r2SCAN predicts that ordered Mg₀.₅Hg₀.₅O (R3̄m) (uniaxially strained by +2.4% along [0001]) has an elastic strain energy of 9.456 meV/atom and a uniaxial normal stress (compression negative) of 9.624 GPa.
r2SCAN gives BeCdSn₂SbAs₃ (Cm) (under biaxial strain of -1.2% in the (001) plane) an elastic strain energy of 2.105 meV/atom and a mean in-plane stress (negative in compression) of -1.079 GPa.
r2SCAN predicts that Mg2SiO4 (P-3m1) (-2.4% uniaxial strain along [1-100]) has an elastic strain energy of 2.959 meV/atom and a uniaxial normal stress (compression negative) of -3.904 GPa.
optPBE-vdW predicts that InGaZnO4 (R3m) (+2% biaxial strain in the (0001) plane) has an elastic strain energy of 6.906 meV/atom and a mean in-plane stress (negative in compression) of 4.512 GPa.
PBEsol gives Sn₂HfGeN₄ (Cm) (+3% [010] uniaxial strain, lateral dimensions fixed) an elastic strain energy of 7.593 meV/atom and a uniaxial normal stress (compression negative) of 5.221 GPa.
PET-OMat-S+D3(BJ) (machine-learned potential) gives Li₄CuNBrCl (Imm2) (under biaxial strain of -1% in the (010) plane) an elastic strain energy of 1.096 meV/atom and a mean in-plane stress (negative in compression) of -1.202 GPa.
r2SCAN+rVV10 gives In₂S₃ (R3̄c) (shear strain of +4.5% between the [0001] and [11̄00] directions) an elastic strain energy of 3.203 meV/atom and a shearing stress of 1.026 GPa.
GFN1-xTB (tight binding) predicts that γ-Si₃N₄ (shear strain of +5.4% between the [001] and [110] directions) has an elastic strain energy of 16.87 meV/atom and a shearing stress of 11.08 GPa.
PBEsol gives rock-salt PbSe (Fm3̄m) (shear strain of +3% between the [110] and [001] directions) an elastic strain energy of 1.353 meV/atom and a shearing stress of 0.469 GPa.
r2SCAN+D3(BJ) predicts that HRhS2 (Pmn21) (+1% biaxial strain in the (010) plane) has an elastic strain energy of 1.806 meV/atom and a mean in-plane stress (negative in compression) of 1.828 GPa.
PBEsol+D3 predicts that Ga3AlPAs3 (Pmm2) (+1.5% uniaxial strain along [010], other dimensions held) has an elastic strain energy of 2.277 meV/atom and a uniaxial normal stress (compression negative) of 2.046 GPa.
r2SCAN+D3(BJ) predicts that HfSn4S6Se4 (P3m1) (-0.75% biaxial strain in the (0001) plane) has an elastic strain energy of 1.290 meV/atom and a mean in-plane stress (negative in compression) of -1.171 GPa.
PBEsol gives ordered ZnS₀.₅Se₀.₂₅Te₀.₂₅ (Pm) (+1.6% [100] uniaxial strain, lateral dimensions fixed) an elastic strain energy of 2.202 meV/atom and a uniaxial normal stress (compression negative) of 1.984 GPa.
PBEsol gives TiO2(B) (C2/m) (-0.5% uniaxial strain along [010]) an elastic strain energy of 0.226 meV/atom and a uniaxial normal stress (compression negative) of -1.217 GPa.
WC predicts that ordered Ga₀.₂₅Al₀.₇₅As₀.₇₅Sb₀.₂₅ (Cm) (under biaxial strain of -0.5% in the (100) plane) has an elastic strain energy of 0.564 meV/atom and a mean in-plane stress (negative in compression) of -0.747 GPa.
PBEsol gives Cd4MgS4Se (R3m) (+2.4% biaxial strain in the (11-20) plane) an elastic strain energy of 7.858 meV/atom and a mean in-plane stress (negative in compression) of 2.114 GPa.